DFT results

When sample 3 of the junction between Si₀.₅Ge₀.₅ and amorphous Ti₀.₆₂(Si,Ge)0.38 with Se in place of Ge (atomic layer 3, site 3, first coordination shell: 1 Ti, 1 Ge, 2 Si) is calculated with PET-MAD (a learned potential, unrelaxed), the segregation energy from the bulk is -1.51 eV. We ran HSE06 (our DFT code, unrelaxed) on substitutional Se on Si site 3 (4 Ti and 2 Si neighbors) in layer 1 of the a-Ti₀.₅₀Si₀.₅₀/Si interface (sample 14) and found that its segregation energy from the bulk is -1.99 eV and its shift of the electron barrier is -0.0764 eV. We ran r2SCAN (VASP, relaxed) on carbon replacing silicon at site 1 (surrounded by 2 Ge and 2 Si) in atomic layer 4 of sample 3 of an amorphous Ti₀.₆₂(Si,Ge)0.38 contact on Si₀.₅Ge₀.₅ and found that its segregation energy from the bulk is 0.156 eV, its shift of the electron barrier is -0.076 eV and its volume added by the dopant is -14.7 Å³. When Ga_Si at the a-Ti₀.₅₀Si₀.₅₀/Si contact (plane 3, site 1, 4 Si neighbours, wide sample 6) is calculated with PET-MAD (a learned potential, unrelaxed), the segregation energy from the bulk is 0.0584 eV.